Calculated properties

r²SCAN run on NaSr3OsO6 (space group R-3c) finished: basal-plane hole effective mass = 8.1 m0, hole mass parallel to the c-axis = 9.9 m0
r²SCAN run on Cs₂GeO₄Pb (space group Pmmn) finished: hole effective mass along the b axis = 0.40 m0, hole mass parallel to the c-axis = 24 m0, a-axis hole mass mh,a = 25 m0
r2SCAN+U run on F₈Ni₃Rb₂ (space group C2/m) finished: m* of holes at 7° from the c-axis = 6.0 m0, hole effective mass along the b axis = 13 m0, hole effective mass at 7° from the normal to the bc plane = 18 m0
r2SCAN+rVV10 run on AgCs₂I₃ (space group Pnma) finished: hole mass parallel to the c-axis = 2.2 m0, hole effective mass along the b axis = 2.4 m0, a-axis hole mass mh,a = 4.9 m0
r2SCAN+rVV10 run on Cl₄K₂O₂Pu (space group C2/m) finished: hole effective mass along the b axis = 1.5 m0, m* of holes at 27° from the normal to (001) = 2.4 m0, hole mass along an axis tilted 3° from [101] = 6.5 m0
r2SCAN+rVV10 run on chalcopyrite CdSb₂Si finished: basal-plane hole effective mass = 0.32 m0, hole mass parallel to the c-axis = 0.14 m0
r2SCAN+rVV10 run on CH2ClI (space group Pna21) finished: hole effective mass along the b axis = 4.8 m0, hole mass parallel to the c-axis = 7.5 m0, a-axis hole mass mh,a = 11 m0
r2SCAN+rVV10 run on C₁₄H₁₀CuN₄O₆S₂ (space group P1̄) finished: a-axis hole mass mh,a = 2.2 m0